DFT results

GGA-PBEsol gives CuSbS (Pmn21) an energy of formation of -0.15 eV per atom.

HSE06 hybrid DFT gives Sn₂Si₃Se₆ (C2) an energy of formation of -0.12 eV per atom.

GGA-PBEsol predicts that NaKInGaF₆ (F4̄3m) has an energy of formation of -2.56 eV per atom.

SCAN+rVV10 gives LiInSb (P3̄m1) an energy of formation of -0.37 eV per atom.